{"formula": "triclinic In2PtCa8", "sg": "P-1, No. 2", "case": "Sn dopant on an In site (Sn_{In}), 1 in every 6 substituted", "xc": "vdW-DF-cx", "remark": "doubtful: it includes the strain energy of another functional's geometry", "ΔE_sub [eV]": -0.85}
{"formula": "hexagonal PtRu5", "sg": "P-62m, No. 189", "case": "Ir dopant on a Ru site (Ir_{Ru}) (next to 3 Pt and 9 Ru), 1 in every 30 substituted", "xc": "r²SCAN", "ΔE_sub [eV]": 0.03}
{"formula": "monoclinic InBi3Te6", "sg": "Cm, No. 8", "case": "Ge dopant on a Bi site (Ge_{Bi}) (site 3 of 3), 1 in every 9 substituted", "xc": "LDA", "remark": "doubtful: it includes the strain energy of another functional's geometry", "ΔE_sub [eV]": 0.63}
{"formula": "tetragonal TaNb2VC4", "sg": "P4/mmm, No. 123", "case": "Hf dopant on a Nb site (Hf_{Nb}), 1 in every 8 substituted", "xc": "OFR2", "remark": "doubtful: it includes the strain energy of another functional's geometry", "ΔE_sub [eV]": -0.85}
{"formula": "monoclinic Zn7MgS5Te3", "sg": "Cm, No. 8", "case": "Al dopant on a Zn site (Al_{Zn}) (site 4 of 7), 1 in every 14 substituted", "xc": "r2SCAN+SOC", "ΔE_sub [eV]": 1.08}
{"formula": "cubic ScRbFr2F6", "sg": "Fm-3m, No. 225", "case": "Zr dopant on a Sc site (Zr_{Sc}), 1 in every 4 substituted", "xc": "HSE", "remark": "doubtful: it includes the strain energy of another functional's geometry", "ΔE_sub [eV]": 2.92}
{"formula": "Ba2CdH6", "sg": "I4/mmm", "case": "Zn substituting for Cd, 1 in 5", "xc": "GGA-PBEsol", "ΔE_sub [eV]": -0.35}
{"formula": "cubic SiC2N4", "sg": "Pn-3m, No. 224", "case": "Au dopant on a Si site (Au_{Si}), 1 in every 8 substituted", "xc": "vdW-DF2", "remark": "doubtful: it includes the strain energy of another functional's geometry", "ΔE_sub [eV]": 9.61}
{"formula": "NbRh", "sg": "P4/mmm", "case": "Mo substituting for Rh, 1 in 16", "xc": "r²SCAN", "remark": "doubtful", "ΔE_sub [eV]": 1.67}
{"formula": "Ag7Al", "sg": "Pmmm", "case": "Zn substituting for Ag (site 3 of 4), 1 in 28", "xc": "PET-OMAD-S (machine-learned potential)", "ΔE_sub [eV]": -0.17}
{"formula": "monoclinic PdCs2Sb2", "sg": "C2/c, No. 15", "case": "Pt dopant on a Pd site (Pt_{Pd}), 1 in every 6 substituted", "xc": "GGA-PBEsol", "ΔE_sub [eV]": 0.10}
{"formula": "Bi2Sb2S3Te3", "case": "Zr dopant on a Bi site (Zr_{Bi}) in a sheet, 1 in every 4 substituted", "xc": "r²SCAN", "ΔE_sub [eV]": -2.70}
{"formula": "monoclinic SnGe9Si2", "sg": "Cm, No. 8", "case": "Bi dopant on a Ge site (Bi_{Ge}) (site 4 of 9), 1 in every 27 substituted", "xc": "r²SCAN", "ΔE_sub [eV]": 1.46}
{"formula": "tetragonal Nb4BaO6", "sg": "P4/mmm, No. 123", "case": "Ag dopant on a Nb site (Ag_{Nb}) (5-fold site), 1 in every 16 substituted", "xc": "r2SCAN+SOC", "ΔE_sub [eV]": 4.03}
{"formula": "orthorhombic silver sesquioxide (Ag2O3)", "sg": "Fdd2, No. 43", "case": "Ir dopant on an Ag site (Ir_{Ag}), 1 in every 12 substituted", "xc": "r²SCAN", "remark": "doubtful", "ΔE_sub [eV]": -1.73}
{"formula": "tetragonal Pt3Fe", "sg": "P4/mmm, No. 123", "case": "Pd dopant on a Pt site (Pd_{Pt}) (site 1 of 2), 1 in every 24 substituted", "xc": "HSE", "remark": "doubtful: it includes the strain energy of another functional's geometry", "ΔE_sub [eV]": 0.18}
{"formula": "tetragonal InScLa", "sg": "P4/nmm, No. 129", "case": "Cd dopant on an In site (Cd_{In}), 1 in every 8 substituted", "xc": "LDA", "remark": "doubtful: it includes the strain energy of another functional's geometry", "ΔE_sub [eV]": 0.67}
{"formula": "BSF", "sg": "P21/m", "case": "Br substituting for S, 1 in 16", "xc": "r2SCAN+D3(BJ)-ATM", "remark": "doubtful", "ΔE_sub [eV]": 2.18}
{"formula": "tetragonal MoW6Nb", "sg": "P4/mmm, No. 123", "case": "Ta dopant on a Nb site (Ta_{Nb}), 1 in every 4 substituted", "xc": "vdW-DF2", "remark": "doubtful: it includes the strain energy of another functional's geometry", "ΔE_sub [eV]": -0.06}
{"formula": "FrCdCl3", "sg": "Pm-3m", "case": "Li substituting for Cd, 1 in 8", "xc": "GGA-PBEsol", "ΔE_sub [eV]": 0.32}
{"formula": "tetragonal Pd6TaTe", "sg": "P4/mmm, No. 123", "case": "Fe dopant on a Pd site (Fe_{Pd}) (next to 8 Pd and 4 Ta), 1 in every 24 substituted", "xc": "GGA-PBEsol", "ΔE_sub [eV]": 0.83}
{"formula": "CaCu5-type Pt5Nd", "case": "Y dopant on a Nd site (Y_{Nd}), 1 in every 6 substituted", "xc": "r²SCAN", "ΔE_sub [eV]": -0.11}
{"formula": "tetragonal Al4Pd3PtLa2", "sg": "P-4m2, No. 115", "case": "Ga dopant on an Al site (Ga_{Al}) (site 2 of 3), 1 in every 16 substituted", "xc": "r2SCAN-L", "remark": "doubtful: it includes the strain energy of another functional's geometry", "ΔE_sub [eV]": 0.09}
{"formula": "V2MoMn", "sg": "Fm-3m", "case": "Fe substituting for Mn, 1 in 8", "xc": "r²SCAN", "ΔE_sub [eV]": 0.17}